Calculations on Ga2Hf3O2Zr3 [No. 8] with SevenNet-l3i5 (machine-learned potential) (remark: doubtful: it relaxed to a cell whose proportions differ from the given one's by over 8%) yield a formation energy referenced to the Cmcm phases of Zr3GaO and Hf3GaO of 7.660 meV atom⁻¹.